Relaxed structures from a DFT study of these cases, among others:
- the reaction Al* + F* + HBr(g) → AlBr* + HF(g) at a top Al atom (originally bonded to 5 F) on α-AlF3(11-20)
- the reaction AlBr* + 2 F* → Al vacancy + AlF2Br(g) at a top Al atom (originally bonded to 5 F) on α-AlF3(11-20)
- the reaction Al* + 3 F* → Al vacancy + AlF3(g) at a top Al atom (originally bonded to 5 F) on α-AlF3(11-20)
- the reaction Al* + 3 F* + HBr(g) → Al vacancy + AlF2Br(g) + HF(g) at a top Al atom (originally bonded to 5 F) on α-AlF3(11-20)
- the vacancy left by removing a top Al atom (originally bonded to 5 F) and 3 F on α-AlF3(11-20)
- the etch reaction AlF3(s) + HBr(g) → AlF2Br(g) + HF(g) of bulk AlF3 (R-3c)
- gaseous AlF2Br
- the reaction Al* + F* + SiBr4(g) → AlBr* + SiFBr3(g) at a top Al atom (originally bonded to 5 F) on α-AlF3(11-20)

They can include metastable forms and reference structures, such as a clean host or a free molecule. Learned potentials proposed many of the starting structures, and made any amorphous part.

A slab (Al32BrF95), relaxed in r2SCAN+rVV10 with the first 20 atoms held:
128
Lattice="11.8504 0 0 4.3882 11.694 0 0 0 30" pbc="T T F"
F 0.965 1.328 6.005
F 8.915 1.521 6.021
F 5.028 4.251 6.005
F 12.96 4.435 6.013
F 9.062 7.156 6.022
F 5.164 7.356 6.008
F 13.143 10.1 6.006
F 9.213 10.267 6
F 6.961 2.878 6.901
F 11.018 5.801 6.902
F 15.077 8.724 6.902
F 7.287 11.648 6.902
Al 1.901 1.391 7.354
Al 7.961 1.445 7.357
Al 5.964 4.315 7.354
Al 12.016 4.366 7.356
Al 10.017 7.234 7.358
Al 4.225 7.288 7.354
Al 8.283 10.21 7.353
Al 14.081 10.161 7.354
F 12.882 2.877 7.973
F 5.094 5.802 7.972
F 9.154 8.725 7.973
F 13.212 11.648 7.973
F 6.496 0.766 8.134
F 3.367 2.071 8.124
F 10.552 3.688 8.134
F 7.426 4.989 8.137
F 2.759 6.609 8.123
F 11.483 7.916 8.13
F 6.82 9.532 8.128
F 15.544 10.839 8.13
F 1.313 0.5 8.756
F 8.543 2.333 8.764
F 5.375 3.424 8.755
F 12.601 5.256 8.758
F 9.436 6.346 8.765
F 4.813 8.18 8.755
F 13.492 9.271 8.757
F 8.875 11.102 8.754
F 10.853 1.416 9.237
F 3.064 4.341 9.23
F 7.124 7.259 9.235
F 11.184 10.189 9.239
Al 3.949 2.852 9.662
Al 9.969 2.905 9.67
Al 8.009 5.772 9.671
Al 14.028 5.83 9.66
Al 12.068 8.698 9.665
Al 6.238 8.751 9.662
Al 16.127 11.62 9.665
Al 10.296 11.678 9.668
F 4.926 1.417 10.121
F 8.991 4.339 10.13
F 13.048 7.264 10.121
F 5.258 10.186 10.121
F 7.308 0.61 10.588
F 2.538 2.224 10.562
F 11.378 3.529 10.577
F 6.609 5.146 10.589
F 3.587 6.457 10.562
F 10.662 8.073 10.575
F 7.647 9.371 10.572
F 14.721 10.999 10.577
F 4.573 3.689 11.149
F 13.41 4.992 11.148
F 5.616 7.912 11.145
F 0.51 0.764 11.151
F 9.343 2.068 11.158
F 8.631 6.61 11.158
F 12.691 9.535 11.154
F 9.671 10.84 11.155
F 6.956 2.878 11.627
F 11.022 5.802 11.603
F 15.076 8.73 11.594
F 7.281 11.638 11.591
Al 4.205 7.295 12.05
Al 1.922 1.385 12.051
Al 7.939 1.444 12.074
Al 5.972 4.313 12.074
Al 12.007 4.369 12.062
Al 10.04 7.235 12.062
Al 8.263 10.211 12.06
Al 14.098 10.159 12.063
F 12.893 2.877 12.489
F 5.082 5.803 12.489
F 9.156 8.726 12.494
F 13.21 11.645 12.496
F 3.364 1.951 12.935
F 2.77 6.717 12.944
F 6.523 0.868 12.999
F 10.582 3.797 12.968
F 7.384 4.883 13.006
F 11.467 7.807 12.969
F 6.844 9.632 12.971
F 15.517 10.734 12.979
F 1.349 0.6 13.588
F 8.536 2.219 13.607
F 5.37 3.531 13.602
F 12.59 5.161 13.596
F 9.454 6.457 13.598
F 4.787 8.09 13.571
F 13.51 9.374 13.599
F 8.843 11.002 13.595
F 10.869 1.42 13.747
F 3.036 4.326 13.731
F 7.104 7.248 13.775
F 11.178 10.184 13.778
Al 3.902 2.836 14.36
Al 10.004 2.905 14.371
Al 2.219 5.831 14.366
Al 8.004 5.779 14.394
Al 6.247 8.746 14.376
Al 12.047 8.692 14.373
Al 16.125 11.63 14.372
Al 10.297 11.671 14.389
F 4.922 1.428 14.838
F 8.999 4.333 14.824
F 13.064 7.256 14.827
F 5.249 10.181 14.828
F 2.856 2.678 15.623
F 10.954 2.983 15.71
F 11.107 8.583 15.716
F 7.201 8.836 15.712
F 15.209 11.6 15.737
F 6.797 0.007 15.77
F 7.152 5.756 15.798
Br 3.629 5.962 16.138
